Formula & System & Theory & Remark & Formation energy of the 0 charge state from the as-built neutral site [eV] \\
\hline
regular Si atom (as a self-trapping site) near the interface of HfO2/nitrided SiO2 on Si(001) & 2.3 Å into the amorphous SiO2 from interface 1, the upper (001) face of Si against SiO2, at a site bonded to 4 O, Fermi level at the VBM of Si & r2SCAN & one site in one model; not checked against measurements & 0.00 \\